LC-ωPBE-D3(BJ)/SMD//B3LYP-D4 run on H3PO4 attack on a Si(OSiH3)F2-OSiH3 cluster representing SiO2 with Si–O bond rupture in aqueous medium, associative pathway, 6 additional explicit waters, etchant concentration 1 mol/L (remark: this method missed its lab check) finished: free energy of the pre-reaction complex with respect to the isolated reactants at 25 °C = 28.9 kJ/mol, ΔG(separated reactants → TS1) for Si-O formation with 2 H transfers at 25 °C = 52.2 kJ/mol, Gibbs energy change from the separated reactants to the first intermediate (adduct) at 25 °C = 34.0 kJ/mol, Gibbs energy ΔG at 25 °C of transition state 2 (3 hydrogen transfers) referenced to infinitely separated reactants = 59.9 kJ/mol, ΔG of the second intermediate vs. separated reactants (adduct, 25 °C) = 61.0 kJ/mol, ΔG(TS3, Si–O cleavage) vs. separated reactants at 25 °C = 67.5 kJ/mol
ωB97M-V/SMD//B3LYP-D4 run on aqueous cleavage of the Ge-H bond of GeH2(GeH3)-H (a cluster model of germanium) by F⁻ with NH4⁺, direct reaction with 1 M pre-associated etchant without forming an adduct, 3 extra explicit solvent waters (remark: this method missed its lab check) finished: free energy of the pre-reaction complex with respect to the isolated reactants at 25 °C = 28.8 kJ/mol, free energy change at 25 °C from the separate reactants to the transition state for Ge-F bond making, Ge-H bond breaking and H transfer = 146.5 kJ/mol, product-complex free energy at 25 °C, referenced to the free reactants = 44.6 kJ/mol
ωB97M-V/C-PCM//B3LYP-D4 run on HF2⁻-induced Si–Si cleavage of Si(SiH3)F2-SiH3 in water (cluster model for Si), associative pathway, 2 additional explicit waters, etchant concentration 1 mol/L (remark: this method missed its lab check) finished: free energy of the pre-reaction complex with respect to the isolated reactants at 25 °C = 15.7 kJ/mol, Gibbs energy change from the separated reactants to the first intermediate (adduct) at 25 °C = -5.1 kJ/mol, ΔG‡ of TS2 (Si–Si scission, 25 °C) measured from the separated reactants = 55.3 kJ/mol, ΔG(IM2) relative to isolated reactants (bond cleaved, new group on central atom, T = 25 °C) = 46.4 kJ/mol, product-complex free energy at 25 °C, referenced to the free reactants = -139.7 kJ/mol
LC-ωPBE-D3(BJ)/SMD//B3LYP-D4 run on cleavage of the Si–N bond in the silicon nitride model cluster Si(OH)F2-NHSiH3 by aqueous HF2⁻ in the presence of NH4⁺, 3 additional explicit water molecules, 1 M preassociated etchant, associative pathway (remark: this method missed its lab check) finished: free energy of the pre-reaction complex with respect to the isolated reactants at 25 °C = 13.6 kJ/mol, ΔG‡(TS1) vs. separated reactants (Si–F formation, 25 °C) = 33.9 kJ/mol, Gibbs energy change from the separated reactants to the first intermediate (adduct) at 25 °C = 6.6 kJ/mol, Gibbs energy ΔG at 25 °C of transition state 2 (2 hydrogen transfers) referenced to infinitely separated reactants = 16.1 kJ/mol, ΔG of the second intermediate vs. separated reactants (adduct, 25 °C) = -5.6 kJ/mol, free energy of the Si–O bond-forming transition state TS3 relative to the isolated reactants at 25 °C = 20.5 kJ/mol
LC-ωPBE-D3(BJ)/SMD//B3LYP-D4 run on aqueous cleavage of the Ge-O bond of Ge(GeH3)(OH)2-OGeH3 (a cluster model of germanium's native oxide) by acid hydrolysis with H3O⁺, associative pathway, 3 additional explicit waters, etchant concentration 1 mol/L (remark: this method missed its lab check; probably too high, as the hydronium must stay beside the bond) finished: free energy of the pre-reaction complex with respect to the isolated reactants at 25 °C = 17.5 kJ/mol, ΔG‡(TS1) vs. separated reactants (Ge–O formation + H transfer, 25 °C) = 42.8 kJ/mol, G_rel of the intermediate (adduct, 25 °C, separated reactants as reference) = 45.8 kJ/mol, Gibbs free energy of TS2 (Ge–O bond cleavage with H transfer) relative to the separated reactants at 25 °C = 46.8 kJ/mol, product-complex free energy at 25 °C, referenced to the free reactants = 37.9 kJ/mol
r2SCAN-D4/SMD//B3LYP-D4 run on oxidation of Si(OH)3-Si(SiH3)2GeH3 (a cluster analogue of SiGe) at its Si-Si linkage by H2O2 in aqueous media, with 3 extra water molecules treated explicitly, 1 mol L⁻¹ etchant, oxidation via a multistep mechanism (remark: this method missed its lab check) finished: free energy of the pre-reaction complex with respect to the isolated reactants at 25 °C = 8.5 kJ/mol, G_rel of the intermediate (adduct, 25 °C, separated reactants as reference) = 50.0 kJ/mol, ΔG(25 °C) for separated reactants → TS2 (Si–Si and O–O cleavage with Si–O formation and H transfer) = 48.5 kJ/mol, product-complex free energy at 25 °C, referenced to the free reactants = -495.9 kJ/mol
PBE0-D3(BJ)/SMD//B3LYP-D4 run on aqueous oxidation of the Si-P bond of SiH2(OH)-PH2 (a cluster model of phosphorus-doped silicon) by H2O2 with NH3, microsolvated by 3 additional waters, 1 M etchant with its components preassociated, oxidation via a stepwise route (remark: this method missed its lab check) finished: free energy of the pre-reaction complex with respect to the isolated reactants at 25 °C = 8.9 kJ/mol, ΔG‡(TS1) vs. separated reactants (Si–O formation, 25 °C) = 51.8 kJ/mol, G_rel of the intermediate (adduct, 25 °C, separated reactants as reference) = 29.1 kJ/mol, TS2 free energy at 25 °C referenced to infinitely separated reactants (P-O bond making, Si-P and O-O bond breaking, H transfer) = 45.5 kJ/mol, product-complex free energy at 25 °C, referenced to the free reactants = -356.0 kJ/mol
PBE0-D3(BJ)/SMD//B3LYP-D4 run on OH⁻-induced splitting of the Si–Si linkage in SiF3-SiH3 (a molecular model of silicon) in water with N(CH3)4⁺ present, 3 additional explicit water molecules, 1 M preassociated etchant, associative pathway (remark: this method missed its lab check) finished: free energy of the pre-reaction complex with respect to the isolated reactants at 25 °C = 28.7 kJ/mol, Gibbs energy change from the separated reactants to the first intermediate (adduct) at 25 °C = -70.0 kJ/mol, ΔG‡ of TS2 (Si–Si scission, 25 °C) measured from the separated reactants = 5.5 kJ/mol, ΔG(IM2) relative to isolated reactants (bond cleaved, new group on central atom, T = 25 °C) = -20.5 kJ/mol, ΔG(TS3, 2 H transfers) vs. separated reactants at 25 °C = -14.5 kJ/mol, product-complex free energy at 25 °C, referenced to the free reactants = -164.8 kJ/mol